Calculations on AsH3 adsorbed on Si(111), with one Cl on each top Si atom (coverage 0.87 per nm², intact) with r²SCAN+rVV10 yield a shortest nonbonded distance from adsorbate As to surface Cl of 3.81 Å and a largest change in As-H bond length on adsorption of 0.002 Å.